Simulation summary

compound; case; method; remark; result
bare W(110) surface; "reaction SiMe2(nBu)(NMe2) → C8H20NSi* + H* (by C-H scission; SiMe2(nBu)(NMe2) = butyl(dimethylamino)dimethylsilane), 10 Pa gas pressure, 1.13 nm² cell"; transition-state theory on r²SCAN+rVV10; "this method missed its lab check on sticking probabilities; crowded by its periodic images"; "activation energy for reaction out of the adsorbed state from the Arrhenius equation at 250 °C 0.18 eV; log₁₀ of the Arrhenius prefactor for the surface reaction starting from the adsorbed state, in s⁻¹, at 250 °C 12.2; log10 of the rate constant from the adsorbed state in s⁻¹ at 250 °C 10.5; log10(k_rev/s⁻¹) at 250 °C -1.2; log10 of the reaction probability per surface collision at 250 °C 0.0"
CH2CCHC(a) → CH2C(a) + CHC(a) on the iridium (111) surface; -; rev-vdW-DF2; this method missed its lab check; forward activation barrier from the adsorbed reactant 1.46 eV